Computed values

Q: What does r²SCAN give for vacancy-ordered double perovskite Rb2SnBr6 [Fm-3m]?
A: The energy of formation is -1.52 eV per atom.

Q: What does GGA-PBE give for fluorite-type SiO2 [Fm-3m]?
A: The energy relative to the C2/c structure is 1232 meV/atom.

Task: estimate the EAM (force field) result for FeCoPd [P3m1] (+1% uniaxial strain along [0001]).
Answer: energy relative to the unstrained cell 0.850 meV/atom and uniaxial stress, positive in tension 2.153 GPa

Q: What does RPBE give for V2Mo2Ge3Si5 [No. 38]?
A: The density of states within about 0.4 eV of the Fermi level is 0.359 states/eV per atom.